DFT results

Q: What does scalar-relativistic CCSD(T) give for the Co + Nb system (two neutral atoms in free space) (lowest state identified, spin-unrestricted SCF) (remark: unlike r2SCAN's)?
A: The net number of unpaired spins (1.1 Å apart) is 2.

Task: estimate the HSE06 ΔSCF on r2SCAN+rVV10 geometries result for a C atom (bonded to 3 H and Ga; C-Ga 1.98 Å) of intact adsorbed GaMe3 on bare α-Al2O3(0001) (coverage 0.73 per nm²) (remark: its lab check passed, but had no case like this; at best metastable, as a reacted form is lower).
Answer: core-level C 1s binding energy (from the vacuum level of the adsorbate-free surface, calibrated to one measured line) 289.14 eV

Q: What does r2SCAN give for N on O's site in amorphous InGaZnO4 of low density (4.75 g/cm³) (at an O site originally bonded to Ga at 1.84 Å, In at 2.04 Å, In at 2.11 Å) (remark: a learned potential made the glass; not checked against measurements, and a related check on crystals missed; a single hole may be bound too weakly; one site in one model; the holes would rather be in the valence band)?
A: The transition level below conduction band (+1/0) is 1.56 eV and the transition level above valence band (+1/0) is -0.20 eV.

Q: What does r2SCAN give for Mg replacing Au at the peak of the γ-surface path for a 1/6[11-2] displacement on (111) in gold (Au) (space group #225) (remark: not checked against measurements)?
A: The segregation energy (on the site nearest the fault plane, negative if bound) is 0.036 eV, the segregation energy (on the lowest site near the fault, negative if bound) is -0.009 eV and the change in the fault energy per 1% of sites (estimated for a dilute random solution) is 0.7 mJ/m².